First-principles data

With hybrid DFT (HSE06), we obtain for interstitial H near the interface between nitrided SiO₂ and the polar faces of 4H-SiC (2.1 Å into the 4H-SiC from interface 2, the C face, (000-1), of 4H-SiC against nitrided SiO2, bonded to 1 C at charge +1, bonded to 1 C at charge -1) (remark: one site in one model; shallow levels aren't counted) a stable charge with the Fermi level at the VBM of 4H-SiC of 1 e and a stable charge with the Fermi level at the CBM of 4H-SiC of -1 e.